formula & symmetry & system & functional & result \\
\hline
Ge$_2$SiY$_3$ & Cmcm & - & r²SCAN & V/N 22.4 A^3/atom \\
alpha-molybdic anhydride & - & - & G₀W₀@r2SCAN (with r2SCAN's spin-orbit coupling added) & theoretical direct QP gap (G₀W₀+SOC) 4.72 eV; theoretical difference between the direct and fundamental band gaps (G0W0+SOC) 0.97 eV \\
calcium magnesium nickel oxide (CaMg$_7$Ni$_2$O$_{10}$) & C2/m & (001) facet, against: Si & HSE06, as a correction to r2SCAN+U+rVV10 & E$_{vac}$ − E$_{VBM}$ (HSE06) 5.02 eV; E$_{vac}$ − E$_C$ (HSE06) -0.04 eV \\
hafnium antimonide (Hf$_5$Sb$_3$) & I4/mcm & - & LDA & theoretical band-gap energy 0.00 eV \\
Ca$_4$LiMg$_2$S$_8$Y & C2/m & - & r²SCAN & crystallographic density D$_x$ 2.76 g/cm3; E$_{hull}$ (compound itself excluded from the hull) 30 meV per atom; cohesion energy 4.71 eV per atom \\
PbIn16Se7S16 & Cm & (110) surface & r²SCAN & γ$_{surf}$ 0.34 J/m² \\
nickel iridium germanide (NiIrGe$_3$) & Pnma & - & r²SCAN & V/N 15.8 A^3/atom \\
BT2 & Pnma & - & r²SCAN & B$_0$ 57 GPa \\
iron zirconium ruthenium telluride (FeZr$_4$Ru$_3$Te$_4$) & P$\bar{4}$3m & (100) facet & HSE06, as a correction to r2SCAN+rVV10 & HSE06 ionization potential of the most stable surface 3.93 eV; E$_{vac}$ − E$_C$ (HSE06) 2.25 eV \\
BaZnO2 & P3121 & - & PBEsol & net magnetic moment μ 0.00 Bohr magnetons per atom \\
orthorhombic molybdenum digermanide(102) slab & - & - & RPBE & E$_{ad}$ of H using RPBE -0.07 eV; OH adsorption energy (RPBE) -0.18 eV; ΔE_H* − ΔE_OH* from RPBE 0.11 eV \\
chromium ruthenium indium germanide (Cr$_3$Ru$_2$InGe) & P4/nmm & (001) facet & r²SCAN & vacuum work function 4.72 eV \\